## trigonal TiRh2Sn2 [No. 164]
r²SCAN results
K0: 151 GPa

## (20-1) monoclinic Mn5Ga surface [No. 12]
r²SCAN results
specific surface energy: 1.63 J m-2

## Mg3CdTe4 [P-43m], neutral Mg vacancy
r²SCAN+rVV10 results
M_tot(with vacancy) − M_tot(pristine): 0.00 Bohr magnetons

## (112) orthorhombic Sc3OsC4 surface [No. 71]
r²SCAN+rVV10 results
vacuum work function: 3.71 eV

## Y7WMo8F48 [R-3]
r²SCAN+U results
density: 3.87 g/cm3
energy relative to competing phases: 49 meV per atom

## (100) rock salt SnSe surface
r²SCAN results
r2SCAN molecular adsorption energy of CO2: -0.11 eV

## Mn10Sn3Si3 [P-62m]
r²SCAN results
maximum local magnetic moment: 3.56 Bohr magnetons
magnetization: 1.51 T
absolute value of the spin polarization at EF: 26 %
energy advantage of parallel spin alignment over the best alternative arrangement: 47 meV per magnetic atom

## monoclinic Sr3CaN2I2 [No. 8], start: r²SCAN
GW (G₀W₀@r²SCAN) results
calculated band gap Eg: 3.15 eV

## tetragonal TaNbO4 [No. 80]
HSE results
calculated band gap Eg: 1.22 eV

## orthorhombic Li2C2 [No. 71]
HSE results
calculated band gap Eg: 4.76 eV

## monoclinic CaGe2Cl6 [No. 14]
r²SCAN+rVV10 results
net magnetization: 0.00 μB per atom

## tetragonal YVO4 [No. 141], element: Li
the filling of voids (r²SCAN) results
lithium uptake in atoms per formula unit: 1

## La6MgSi2 [P-62m]
r²SCAN results
net magnetization: 0.00 μB per atom

## trigonal Hf6CN2 [No. 162]
r²SCAN results
cell volume per atom: 15.8 Å³ per atom

## InSe [I4/mcm]
r²SCAN+rVV10 results
net magnetization: 0.00 μB per atom

## AgCr7N16 [Amm2]
HSE results
calculated band gap Eg: 0.00 eV